1. α-cristobalite SiO2(101) with 4.9 single silanols per nm², C atom (in C6H14NSi; bonded to 3 H and Si; one of 2 alike) of the adsorbed product of the step O-H* + SiMe3(NC4H8) → O-SiMe2(NC4H8)* + CH4, coverage 0.61 per nm²: r2SCAN on r2SCAN+rVV10 geometries (remark: the product may have lower forms) Bader charge of C (ground state) -0.79 e, Bader charge of C (with the core hole, counting its charge) -1.42 e, adsorbate's gain of Bader electrons with the core hole (which overstates the charge transfer) 0.08